NiGeSb in P21/c, (100) surface
functional: r2SCAN
remark: on (100), O next to Sb, H to Ni
E<sub>a</sub>(H<sub>2</sub>O* dissociation, r2SCAN): 1.06 eV
H<sub>2</sub>O dissociation barrier starting from the gas-phase molecule at the r2SCAN level: 0.85 eV
DFT-r2SCAN energy of side-by-side H<sub>2</sub>O dissociation products: -0.01 eV
energy of the H<sub>2</sub>O dissociation transition state with the r2SCAN functional: 0.85 eV

SmBi<sub>3</sub>O<sub>6</sub> in Pa-3
functional: r2SCAN
remark: 4f moments left out
magnetic moment: 0.00 Bohr magnetons per atom

Ag<sub>3</sub>InAl<sub>2</sub>Te<sub>6</sub> in I-4
functional: HSE06+D3
atomic volume: 30.2 Å^3/atom

AuGaO<sub>2</sub> in P6<sub>3</sub>/mmc, (10-10) face
functional: RPBE
energy of nitrogen adsorption with the revised Perdew–Burke–Ernzerhof (RPBE) functional: 3.59 eV

beta-bismuth iron oxide
functional: HSE06
calculated band gap: 2.92 eV

Zr10Si3Sb3H in P-62m, no spin
functional: r2SCAN
crystallographic density D<sub>x</sub>: 6.72 g/cc
cohesion energy: 5.53 eV per atom
N(E<sub>F</sub>): 0.583 per eV per atom

YFe<sub>5</sub>Al<sub>7</sub> in Imm2
functional: r2SCAN
charge-current spin polarization P<sub>j</sub> (majority spin positive): 21 %
smallest unscreened plasma frequency for any polarisation direction: 2.29 eV
largest plasma energy ħω_p along any direction: 3.76 eV
product of bulk resistivity and electron mean free path: 22.1 10⁻¹⁶ Ω m²
ρ × λ (best axis): 15.9 10⁻¹⁶ Ω m²
resistivity–mean free path product along the least favorable axis: 35.4 10⁻¹⁶ Ω m²

pyrochlore lutetium stannate, (211) face
functional: r2SCAN
remark: may be polar
specific surface energy: 1.94 J m-2

AgMgF<sub>3</sub> in R-3c
functional: PBE0
E<sub>g</sub>^PBE0: 5.03 eV

Mg<sub>2</sub>ZnTe<sub>3</sub> in Cc, neutral vacant Zn site
functional: r2SCAN
change in total supercell magnetisation on introducing a vacancy: 2 Bohr magnetons

Y<sub>2</sub>O<sub>2</sub>(O<sub>2</sub>) in C2/m
functional: a learned potential, on slabs that it relaxed and DFT didn't
⟨γ⟩_Wulff (MLIP-relaxed slabs, not DFT-relaxed): 1.16 J m-2
area fraction of the dominant facet family in the Wulff shape (MLIP-relaxed slabs, no DFT relaxation): 57 %
flatness of the Wulff construction from slabs optimized with a machine-learned interatomic potential and not with DFT: 1.01
elongation of the Wulff polyhedron based on surface slabs relaxed by a machine-learned force field instead of DFT: 1.125
ECS sphericity from MLFF-relaxed slabs without DFT relaxation: 0.85

NbCoRu in I4mm, (110) face
functional: r2SCAN
WF: 4.46 eV

KAg<sub>2</sub>SbS<sub>4</sub> in P3<sub>2</sub>21
functional: r2SCAN+rVV10
crystallographic density D<sub>x</sub>: 4.08 g/cc
formation energy with respect to competing phases: 14 meV per atom
cohesion energy: 3.26 eV per atom

orthorhombic calcium hafnium oxide in Pnma
functional: r2SCAN for the defects, against the other code's G0W0 band edges
Fermi-level limit for hole doping measured upward from the one-shot GW valence band top: 2.02 eV
depth of the n-type pinning level below the G₀W₀ quasiparticle CBM: 0.72 eV

Ti<sub>5</sub>C<sub>4</sub>O in R-3m
functional: r2SCAN
elongation of the equilibrium crystal shape: 1
particle flatness (Wulff model): 1.27
proportion of the equilibrium particle surface occupied by the dominant facet type: 76 %
weighted surface energy of the Wulff shape: 1.647 J m-2
ΔE<sub>f</sub> (5 nm particle): -1.221 eV per atom
particle sphericity from the Wulff construction: 0.84

SrAlSiN<sub>3</sub> in Cc
functional: r2SCAN
crystallographic density D<sub>x</sub>: 4.18 g/cc
formation energy with respect to competing phases: 5 meV per atom
cohesion energy: 5.54 eV per atom
expt.: SrAlSiN3 (orthorhombic, Cmc21): density 4.145 g/cm³ (calculated from X-ray cell)